First-principles data

formula  symmetry  system  functional  remark  result
V<sub>7</sub>Al  R-3m  aluminum-site gallium, 1 out of 4  HISS  doubtful: the cell isn't fully relaxed  mean density of states in a window of roughly ±0.4 eV centred on E<sub>F</sub> 0.645 states/eV per atom
TaRe<sub>3</sub>S<sub>4</sub>Te<sub>4</sub>  R3m  -  r²SCAN  -  mean density of states in a window of roughly ±0.4 eV centred on E<sub>F</sub> 0.398 states/eV per atom
CoSi<sub>4</sub>  P3<sub>1</sub>21  neutral cobalt vacancy, 30-atom host supercell  HSE  doubtful: the average over energy may be far from the value at the Fermi level itself, and can even change the other way  mean density of states in a window of roughly ±0.4 eV centred on E<sub>F</sub> 0.218 states/eV per atom
Sr3RhN3  P63/m  neutral Rh vacancy, 28-atom cell  r²SCAN  -  mean density of states in a window of roughly ±0.4 eV centred on E<sub>F</sub> 0.710 states/eV per atom
ZrIn<sub>2</sub>Ga  P4/mmm  neutral indium vacancy, 32-atom host supercell  LDA  -  mean density of states in a window of roughly ±0.4 eV centred on E<sub>F</sub> 0.478 states/eV per atom
Nb<sub>3</sub>Au<sub>2</sub>  I4/mmm  -  LDA  -  mean density of states in a window of roughly ±0.4 eV centred on E<sub>F</sub> 0.672 states/eV per atom
Zr<sub>4</sub>C<sub>2</sub>SbAs  P-6m2  neutral oxygen in an interstitial position, 32-atom host supercell  LAK  -  mean density of states in a window of roughly ±0.4 eV centred on E<sub>F</sub> 0.379 states/eV per atom
SrAg<sub>6</sub>As<sub>2</sub>  P4/mmm  neutral strontium on the silver site (site 3 of 3), 36-atom host supercell  r²SCAN  -  mean density of states in a window of roughly ±0.4 eV centred on E<sub>F</sub> 0.310 states/eV per atom
La<sub>2</sub>PtPdP<sub>2</sub>  P-6m2  -  HSE  -  mean density of states in a window of roughly ±0.4 eV centred on E<sub>F</sub> 0.244 states/eV per atom
ScMo<sub>2</sub>Al<sub>4</sub>  I4/mmm  neutral carbon in an interstitial position, 28-atom host supercell  GGA-PBEsol  -  mean density of states in a window of roughly ±0.4 eV centred on E<sub>F</sub> 0.457 states/eV per atom
AgCuSn  F-43m  -  optB88-vdW  -  mean density of states in a window of roughly ±0.4 eV centred on E<sub>F</sub> 0.366 states/eV per atom
FePd2O6  -  neutral Fe vacancy in a sheet, 36-atom cell  HSE  -  mean density of states in a window of roughly ±0.4 eV centred on E<sub>F</sub> 0.071 states/eV per atom; near-E<sub>F</sub> spin polarization 32.68 %; total spin moment per cell 10 μB; largest single-site spin moment (m<sub>max</sub>) 2.993 μB